ZnNdSbO (P4/nmm) | HSEsol (remark: 4f levels left out) | calculated minimum direct energy gap: 0.80 eV
FeCuNa2O4 (P2/m) | HSE06 | calculated minimum direct energy gap: 1.87 eV | density: 4.62 g/cc | formation energy ΔE_cp relative to the most competing phases: 66 meV atom⁻¹
SrCoF6 (R-3m) | r²SCAN+U | calculated minimum direct energy gap: 2.06 eV
Ta2LaSrO3N3 (R32) | HSE06 | calculated minimum direct energy gap: 2.51 eV | calculated band gap in the presence of spin-orbit coupling: 2.29 eV | density: 8.61 g/cc | formation energy ΔE_cp relative to the most competing phases: 14 meV atom⁻¹
MnAlSi (I4mm) | HSE06 | calculated minimum direct energy gap: 2.32 eV
TeF4 (P212121) | HSE06+D3 | calculated minimum direct energy gap: 5.74 eV | density: 4.33 g/cc | formation energy ΔE_cp relative to the most competing phases: -189 meV atom⁻¹ [experimental value: density = 4.22 g/cm³ (orthorhombic, single crystal, pycnometry)]
In2SrSe4 (Fddd) | HSE06 | calculated minimum direct energy gap: 2.55 eV
GaZn2AgSe4 (I-4) | r²SCANh | calculated minimum direct energy gap: 1.61 eV | calculated band gap in the presence of spin-orbit coupling: 1.52 eV | density: 5.47 g/cc | formation energy ΔE_cp relative to the most competing phases: 21 meV atom⁻¹
CaSr4O5 (I4/m) | PBE0 | calculated minimum direct energy gap: 5.72 eV | density: 4.75 g/cc | formation energy ΔE_cp relative to the most competing phases: 18 meV atom⁻¹
Sc2CaTe4 (C2/m) | r²SCAN+rVV10 | calculated minimum direct energy gap: 1.07 eV
indium vanadate (InVO4) (Cmcm) | HSE06 | calculated minimum direct energy gap: 4.71 eV | calculated band gap in the presence of spin-orbit coupling: 4.71 eV
SnZnAg2SeS3 (Cm) | HSE06 | calculated minimum direct energy gap: 1.12 eV
AlYGeO5 (Pbam) | HSE06 | calculated minimum direct energy gap: 5.95 eV | calculated band gap in the presence of spin-orbit coupling: 5.95 eV
Mg2SnSiP4 (I-4) | HSE06 | calculated minimum direct energy gap: 2.33 eV | density: 2.90 g/cc | formation energy ΔE_cp relative to the most competing phases: 5 meV atom⁻¹
TaZn2N3 (P31m) | HSE06 | calculated minimum direct energy gap: 2.89 eV | density: 7.61 g/cc
Na2HgGeTe4 (I-42m) | HSE06 | calculated minimum direct energy gap: 0.57 eV
BiAlCdTe (R3m) | HSE06 | calculated minimum direct energy gap: 0.58 eV | calculated band gap in the presence of spin-orbit coupling: 0.00 eV | density: 5.90 g/cc | formation energy ΔE_cp relative to the most competing phases: 4 meV atom⁻¹
Ba2GeTe2Se2 (P21/m) | HSE06 | calculated minimum direct energy gap: 1.57 eV | calculated band gap in the presence of spin-orbit coupling: 1.40 eV
Ga4CdBaO8 (Imm2) | r²SCANh | calculated minimum direct energy gap: 3.93 eV | calculated band gap in the presence of spin-orbit coupling: 3.89 eV | density: 5.73 g/cc | formation energy ΔE_cp relative to the most competing phases: 22 meV atom⁻¹
InAuSe2 (I-42m) | HSE06 | calculated minimum direct energy gap: 2.71 eV
Ta2AlO6 (P42/mnm) | HSE06 | calculated minimum direct energy gap: 1.55 eV | calculated band gap in the presence of spin-orbit coupling: 1.45 eV | density: 8.39 g/cc | formation energy ΔE_cp relative to the most competing phases: 43 meV atom⁻¹
Zn5Te4S (Imm2) | HSE06 | calculated minimum direct energy gap: 1.95 eV
MoMg3N4 (Pmn21) | HSE06 | calculated minimum direct energy gap: 4.34 eV
InMgLiO3 (Imm2) | HSE06 | calculated minimum direct energy gap: 4.59 eV